DFT results

| Crystal | Space group | Theory | Shear modulus G [GPa] | Young's modulus [GPa] |
|---|---|---|---|---|
| Zr₅In₁₂Sn₃ | I4/m | r²SCAN | 52 | 129 |